Calculated properties

Compound, Case, Functional, Remark, Core-level C 1s binding-energy shift (relative to C bonded to 3 H and N in gaseous ZrCp(NMe2)3) [eV], Initial-state part of the C 1s shift (relative to C bonded to 3 H and N in gaseous ZrCp(NMe2)3) [eV], Final-state (screening) part of the C 1s shift (relative to C bonded to 3 H and N in gaseous ZrCp(NMe2)3) [eV]
(101) face of alpha-cristobalite (SiO2) bearing 4.9 fluorine atoms per square nanometer, "C atom (in C9H17N2Zr; bonded to 3 H and N; one of 4 alike) of reacted ZrCp(NMe2)3 (split into C9H17FN2Zr (with F from the slab, with no bond to the surface) and C2H6N (on Si)), adsorption density 0.61 nm⁻²", r²SCAN ΔSCF on r²SCAN+rVV10 geometries, not checked against measurements; other products may be lower, 0.44, 0.87, -0.43